First-principles data

Formula  Space group  Case  Theory  Remark  Result
monoclinic (P21/c) ZrO2 with Al on 3.12% and Gd on 3.12% of cation sites and compensating vacancies on 1.56% of O sites  -  zero stress, one Zr30AlGdO63 special quasirandom structure (SQS)  LDA  not checked against measurements  mean optical permittivity 5.21
0.5 ML O(3-fold hollow)/Mo(110)-(2×1)  -  C atom (in C2H5; bonded to 3 H and C) of reacted ZnEt2 (split into C2H5Zn (on Mo) and C2H5 (on Mo)), areal coverage of 0.89 per square nanometer  PBEsol ΔSCF on r2SCAN+rVV10 geometries  its lab check passed, but had no case like this; other products may be lower  core-level C 1s binding energy (from the Fermi level, calibrated to one measured line) 284.12 eV
amorphous Si3N4 surface with 4.3 NH2 nm⁻² and 4.3 NH nm⁻²  -  Mo(CO)6 adsorbed on a full inhibitor layer of HCOOH (bound by HCOOH + NH2* → CHO2* + NH3; 4.3 per nm²), in-plane cell area 1.16 nm², pressure of the gas 10 Pa  transition-state theory on r2SCAN+rVV10  not checked against measurements; one patch of a glass that a learned potential made; the slab has a lower form; with estimated vibrations  log10 of the equilibrium fractional coverage by the intact molecule, ignoring reactions (250 °C) -7.9
ordered Hf0.5Zr0.5O2  #7  defect pair of a hydrogen interstitial defect and a lanthanum dopant on a hafnium site, polar orthorhombic phase, Hf and Zr in alternate (001) planes, charge 0, C1 symmetry, local vibrational mode: the 2nd highest of 2, a bend or wag of H across its bond to O  RPBE at r2SCAN's lattice  -  harmonic wavenumber 921 cm-1
Ga-Zn-O in the amorphous phase (Ga:Zn at. ratio 1:5)  -  O vacancy holding one H (charge 0; as H on metal; the missing O was bonded to 1 Ga and 3 Zn; nearest metals Ga at 1.7 Å, Zn at 2.2 Å, Zn at 2.3 Å, Zn at 2.7 Å and Zn at 3.3 Å)  HSE06 on r2SCAN geometries  not checked against measurements; a learned potential made the glass; it may ionize in a larger cell; this form is never the stable one in HSE06  standard deviation of the whole ESR pattern from In, Ga and H hyperfine splittings 73.9 mT; standard deviation of the whole ESR pattern from In, Ga and H hyperfine splittings (without the nucleus that adds most) 1.8 mT; participation ratio of the spin (as a share of a cell of about 150 atoms) 0.040
a shorted capacitor of tetragonal (P4mm) KNbO3 (001) between SrO-ended SrNbO3(001) electrodes  -  17 cation planes thick, ending in NbO2, cubic perovskite SrNbO3 strained to fit the film, abrupt single-domain model  LDA on r2SCAN+rVV10 geometries  the same calculation in r2SCAN+rVV10 missed its lab check; sensitive to the k-mesh; carriers spilled into the film in r2SCAN+rVV10, so barriers and fields reflect a pinned band edge, not the interface; rough, as the potential in the film isn't linear; includes any change in the interface's bonding  change in the electron barrier on polarization switching (pointing away from the electrode minus toward it) -0.10 eV
reaction Ir(acac)* → Ir* + acac* on Ir(211)  -  acac: acetylacetonate  r2SCAN+rVV10//rev-vdW-DF2  this method puts whole depositions too far uphill  reaction energy (each species adsorbed separately) -0.11 eV
excess Al atom in non-crystalline LaAlO3  -  charge state +3, E_F at midgap, averaged over the lowest-energy site of each cell  r2SCAN  not checked against measurements; a learned potential made the glass  solution energy (against bulk Al) -3.27 eV; solution energy (against a free Al atom) -6.85 eV